Within RPBE, intact In–O bond near the amorphous Al2O3/amorphous In3GaZn2O8 interface (3.3 Å into the amorphous In3GaZn2O8 from interface 2, total charge 0, reaction: In-O + H2 → In-H + H-O) (remark: one path at one site in one model; the bonds that change differ from those named; an end point may not be fully relaxed; not checked against measurements) is found to have an energy of the initial state relative to the neutral site alone and H2 in the gas of 0.88 eV.